crystal; functional; work of separation per unit area [J/m²]
P63/mmc WS2(0001) on P3121 GeO2(10-10); r2SCAN+rVV10; 0.265